Simulation summary

r²SCAN+rVV10 predicts that the band of the symmetric Ru-O stretch of O bonded to three Ru (mixed with the motion of the slab's own bonds; 4 modes per cell) on Ru(0001), with a quarter layer of O in hcp hollows (2×2) (A_cell = 1.0 nm²) (remark: such values missed their lab check in r2SCAN+rVV10) has a harmonic band position averaged over modes with intensities as weights of 539 1/cm.
PBEsol gives the band of the symmetric N-H stretch of hydrogen-bonded NH2 bonded to Si (the lower in wavenumber of 2 such; 2 modes per cell) at the reacting site after the step N-MoF5* + N2H4 → N-MoF4(NHNH2)* + HF (earlier: MoF6 binds at N-H and loses F as HF; one surface proton had also moved) on β-Si3N4(0001) with 6.0 NH2 and 6.0 NH per nm² (1.5 nm² cell) (remark: such values missed their lab check in r2SCAN+rVV10; the product may have lower forms) a harmonic band position averaged over modes with intensities as weights of 3320 1/cm.
HSE06 at r²SCAN's lattice predicts that Cl on C's site next to Mg on Si's site in 4H-SiC (P63mc) (4H polytype, charge -1, C1 symmetry, local vibrational mode: the only one, mostly of atoms other than the defect's Mg) (remark: may lie within the host's longitudinal optical band) has an ω_harm of 972 1/cm.
r²SCAN predicts that the Hf_Zr-Hᵢ complex in monoclinic ZrO₂ (charge +1, C1 symmetry, local vibrational mode: the highest of 2, mainly a stretch of O-H) has an ω_harm of 3511 1/cm, a harmonic frequency with the defect's H replaced by D of 2552 1/cm and a harmonic frequency ω with an O atom 0.98 Å away from the defect's H labeled as ¹⁸O instead of ¹⁶O of 3500 1/cm.
PBEsol at r²SCAN's lattice predicts that C on O's site next to Mg on Hf's site in monoclinic HfO2 (P21/c) (charge +2, at a 3-fold site of O, C1 symmetry, local vibrational mode: the 2nd highest of 3, mainly a stretch of O-C) (remark: its lab check passed, but had no case like this) has an ω_harm of 1112 1/cm.
rev-vdW-DF2 gives the band of the Si-O stretch of O bonded to two Si (mixed with the O-Si stretch of SiH3 bonded to O; one mode per cell) at the reacting site before the step O-SiH3* + H2O → O-SiH2(OH)* + H2 (earlier: SiH3(NiPr2) binds at O-H and loses NiPr2 as HNiPr2) on hydroxylated α-cristobalite SiO₂(101) (single silanols, 4.9 OH/nm²) (A_cell = 1.6 nm²) (remark: such values missed their lab check in r2SCAN+rVV10) a harmonic vibrational wavenumber ν̃ of 1121 1/cm.
RPBE at r²SCAN's lattice gives the Hf_Al-Hᵢ complex in corundum (Al₂O₃) (charge -1, C1 but nearly C3 symmetry, local vibrational mode: the 3rd highest of 3) an ω_harm of 1120 1/cm.
PBEsol predicts that the band of the bend of SH bonded to Ge (4 modes per cell) on Ge(100)-(2×1) surface made up of H–Ge–Ge–SH dimers with all SH groups on one side of the row (A_cell = 1.3 nm²) has a harmonic band position averaged over modes with intensities as weights of 705 1/cm.
ωB97X-D3(BJ) predicts that gaseous MnH2⁻ (quintet, anion of: manganese dihydride) has a harmonic wavenumber of normal mode 1 of 4 in order of increasing frequency of 433 1/cm, a harmonic wavenumber of normal mode 2 of 4 in order of increasing frequency of 433 1/cm, a harmonic wavenumber of normal mode 3 of 4 in order of increasing frequency of 1358 1/cm and a harmonic wavenumber of normal mode 4 of 4 in order of increasing frequency of 1499 1/cm.
ωB97X-D3(BJ) predicts that gaseous SeO2F (name: fluorodioxoselenium) has a harmonic wavenumber of normal mode 1 of 6 in order of increasing frequency of 300 1/cm, a harmonic wavenumber of normal mode 2 of 6 in order of increasing frequency of 308 1/cm, a harmonic wavenumber of normal mode 3 of 6 in order of increasing frequency of 336 1/cm, a harmonic wavenumber of normal mode 4 of 6 in order of increasing frequency of 675 1/cm, a harmonic wavenumber of normal mode 5 of 6 in order of increasing frequency of 889 1/cm and a harmonic wavenumber of normal mode 6 of 6 in order of increasing frequency of 944 1/cm.
RPBE at r²SCAN's lattice predicts that the Nᵢ-Nᵢ complex in Si-I (charge 0, C2h symmetry, local vibrational mode: the 3rd highest of 8, shared by the defect's N and N) has a harmonic wavenumber for a supercell of 64 lattice sites with single-k-point sampling of 749 1/cm.
r²SCAN gives the C_O-Hᵢ complex in ordered Hf₀.₅Zr₀.₅O₂ (Pc, no. 7) (polar orthorhombic phase, Hf and Zr in alternate (001) planes, charge -1, at a 4-fold site of O, C1 symmetry, local vibrational mode: the highest of 3, mainly a stretch of C-H) an ω_harm of 2971 1/cm, a harmonic frequency with the defect's H replaced by D of 2184 1/cm and a harmonic frequency with ¹³C substituted for ¹²C at the defect C atom of 2962 1/cm.
RPBE at r²SCAN's lattice gives the V_Ti-Hᵢ complex in anatase TiO₂ (I4₁/amd, no. 141) (charge -3, C1 symmetry, local vibrational mode: the 2nd highest of 2, a bend or wag of H across its bond to O) an ω_harm of 998 1/cm.
HSE06 at r²SCAN's lattice predicts that the Li_Ga-Liᵢ complex in wurtzite GaN (P6₃mc, no. 186) (charge -1, Cs symmetry, local vibrational mode: the 2nd highest of 9 found about its light atoms, mainly a stretch of N-Li) (remark: further local modes may be missing; may lie within the host's longitudinal optical band) has an ω_harm of 774 1/cm.
r²SCAN predicts that the Al_Y-Zr_Y complex in bixbyite Y₂O₃ (charge -1, C1 symmetry, local vibrational mode: the only one found about its light atoms, mainly a stretch of O-Al) (remark: its lab check passed, but had no case like this; the structure may be metastable in r2SCAN) has an ω_harm of 659 1/cm and a harmonic frequency ω with an O atom 1.82 Å away from the defect's Al labeled as ¹⁸O instead of ¹⁶O of 643 1/cm.
PBEsol at r²SCAN's lattice gives the V_O-Hᵢ complex in hafnon (HfSiO₄) (charge -3, C1 symmetry, local vibrational mode: the 2nd highest of 2) an ω_harm of 1249 1/cm.